First-principles data

| Formula | Space group | Theory | Result |
|---|---|---|---|
| La3RhIrPtSn3 | No. 174 | r2SCAN meta-GGA | minimum rhodium–tin bond distance d_min 2.80 Å; minimum iridium–tin bond distance d_min 2.91 Å; minimum platinum–tin bond distance d_min 2.95 Å; minimum lanthanum–iridium bond distance d_min 3.07 Å |
| Zr2PdAl3 intermetallic | No. 194 | r2SCAN meta-GGA | minimum palladium–aluminum bond distance d_min 2.61 Å; closest Zr–Zr contact distance 3.02 Å |
| BaAlBO4 | No. 8 | r2SCAN meta-GGA | minimum boron–oxygen bond distance d_min 1.47 Å; minimum aluminum–oxygen bond distance d_min 1.74 Å; minimum barium–oxygen bond distance d_min 2.66 Å |
| RuPdGa2 intermetallic | No. 123 | r2SCAN meta-GGA | minimum ruthenium–gallium bond distance d_min 2.58 Å; minimum palladium–gallium bond distance d_min 2.68 Å |
| CaLa2Cu2 intermetallic | No. 127 | r2SCAN meta-GGA | closest Cu–Cu contact distance 2.80 Å; minimum lanthanum–copper bond distance d_min 3.04 Å; minimum calcium–copper bond distance d_min 3.32 Å |
| C2H5NaO6P2Zn | No. 14 | r2SCAN+rVV10 | minimum hydrogen–oxygen bond distance d_min 1.01 Å; minimum hydrogen–carbon bond distance d_min 1.09 Å; minimum phosphorus–oxygen bond distance d_min 1.51 Å; minimum zinc–oxygen bond distance d_min 1.92 Å; minimum sodium–oxygen bond distance d_min 2.28 Å |
| samarium terbium indium telluride Sm2TbIn3Te6 | No. 12 | r2SCAN+rVV10 | minimum terbium–tellurium bond distance d_min 3.10 Å; minimum samarium–tellurium bond distance d_min 3.13 Å; minimum indium–tellurium bond distance d_min 3.36 Å |
| Y3IrPt2In2Sn | Amm2 | r2SCAN meta-GGA | minimum iridium–tin bond distance d_min 2.71 Å; minimum iridium–indium bond distance d_min 2.78 Å; minimum platinum–tin bond distance d_min 2.86 Å; minimum yttrium–platinum bond distance d_min 3.00 Å |
| Rb2Hg7 intermetallic | No. 164 | r2SCAN meta-GGA | closest Hg–Hg contact distance 3.08 Å; minimum rubidium–mercury bond distance d_min 3.72 Å |
| rubidium uranium oxide RbU3O9 | No. 65 | r2SCAN+U | minimum uranium–oxygen bond distance d_min 2.03 Å; minimum rubidium–oxygen bond distance d_min 3.54 Å |
| Na2RhF8 | C2/m | r2SCAN meta-GGA | minimum rhodium–fluorine bond distance d_min 1.83 Å; closest F–F contact distance 2.00 Å; minimum sodium–fluorine bond distance d_min 2.25 Å |
| thorium americium oxide Th3Am2O9 | No. 119 | r2SCAN meta-GGA | minimum americium–oxygen bond distance d_min 2.28 Å; minimum thorium–oxygen bond distance d_min 2.37 Å |
| Y5ScIn6 | Immm | r2SCAN meta-GGA | minimum scandium–indium bond distance d_min 3.13 Å; minimum yttrium–indium bond distance d_min 3.19 Å |
| potassium titanium fluoride KTi3F9 | No. 5 | r2SCAN+U | minimum titanium–fluorine bond distance d_min 1.98 Å; minimum potassium–fluorine bond distance d_min 2.79 Å |
| Ba4RhAg intermetallic | No. 15 | r2SCAN meta-GGA | minimum barium–rhodium bond distance d_min 2.87 Å; minimum barium–silver bond distance d_min 3.49 Å |
| lead technetium fluoride Pb2TcF8 | No. 12 | r2SCAN meta-GGA | minimum technetium–fluorine bond distance d_min 1.92 Å; minimum lead–fluorine bond distance d_min 2.36 Å |
| BaTiPt | P4/nmm | r2SCAN meta-GGA | minimum titanium–platinum bond distance d_min 2.57 Å; minimum barium–titanium bond distance d_min 3.54 Å |
| LaAuIn2 intermetallic | No. 139 | r2SCAN meta-GGA | minimum gold–indium bond distance d_min 3.05 Å; minimum lanthanum–gold bond distance d_min 3.11 Å; minimum lanthanum–indium bond distance d_min 3.39 Å |
| C7H6CuIN4 | No. 5 | r2SCAN+rVV10 | minimum carbon–hydrogen bond distance d_min 1.08 Å; minimum carbon–nitrogen bond distance d_min 1.31 Å; minimum copper–nitrogen bond distance d_min 1.98 Å; minimum copper–iodine bond distance d_min 2.57 Å |
| Co4RhS8 | C2/m | r2SCAN meta-GGA | minimum cobalt–sulfur bond distance d_min 2.17 Å; minimum rhodium–sulfur bond distance d_min 2.38 Å |
| Y2RuZn2 intermetallic | No. 71 | r2SCAN meta-GGA | closest Zn–Zn contact distance 2.38 Å; minimum ruthenium–zinc bond distance d_min 2.64 Å; minimum yttrium–ruthenium bond distance d_min 2.91 Å |
| Sr2ScMg3Sn4 | P-4m2 | r2SCAN meta-GGA | minimum magnesium–tin bond distance d_min 2.79 Å; minimum scandium–tin bond distance d_min 2.94 Å; minimum strontium–magnesium bond distance d_min 3.67 Å |
| Ag4Au4In3 intermetallic | No. 71 | r2SCAN meta-GGA | minimum silver–gold bond distance d_min 2.87 Å; minimum silver–indium bond distance d_min 2.90 Å; minimum gold–indium bond distance d_min 2.91 Å |
| CuFeIO6 | Pc | r2SCAN meta-GGA | minimum iodine–oxygen bond distance d_min 1.87 Å; minimum copper–oxygen bond distance d_min 1.94 Å; minimum iron–oxygen bond distance d_min 1.96 Å |
| rubidium indium protactinium chloride RbInPaCl6 | No. 163 | r2SCAN+rVV10 | minimum protactinium–chlorine bond distance d_min 2.65 Å; minimum indium–chlorine bond distance d_min 3.16 Å; minimum rubidium–chlorine bond distance d_min 3.28 Å |
| Pd4GaBi5 intermetallic | No. 12 | r2SCAN meta-GGA | minimum palladium–gallium bond distance d_min 2.59 Å; minimum palladium–bismuth bond distance d_min 2.80 Å |
| ordered Mg0.5Hg0.5S | No. 8 | r2SCAN meta-GGA | minimum magnesium–sulfur bond distance d_min 2.45 Å; minimum mercury–sulfur bond distance d_min 2.55 Å |
| C4H16Br3CeO4 | P-1 | r2SCAN+rVV10 | minimum hydrogen–oxygen bond distance d_min 0.98 Å; minimum hydrogen–carbon bond distance d_min 1.08 Å; minimum hydrogen–bromine bond distance d_min 2.28 Å; minimum cerium–oxygen bond distance d_min 2.48 Å |
| La5Sn2 intermetallic | No. 15 | r2SCAN meta-GGA | closest La–La contact distance 3.27 Å; minimum lanthanum–tin bond distance d_min 3.28 Å |
| CaB3O4(OH)3 | P21/c | r2SCAN meta-GGA | minimum hydrogen–oxygen bond distance d_min 0.97 Å; minimum boron–oxygen bond distance d_min 1.36 Å; minimum calcium–oxygen bond distance d_min 2.37 Å |
| strontium copper tungsten oxide Sr8CuW3O18 | No. 2 | r2SCAN+U | minimum tungsten–oxygen bond distance d_min 1.86 Å; minimum copper–oxygen bond distance d_min 1.96 Å; minimum strontium–oxygen bond distance d_min 2.39 Å |
| rubidium silver scandium fluoride Rb2AgSc3F12 | No. 166 | r2SCAN meta-GGA | minimum scandium–fluorine bond distance d_min 1.97 Å; minimum silver–fluorine bond distance d_min 2.52 Å; minimum rubidium–fluorine bond distance d_min 2.79 Å |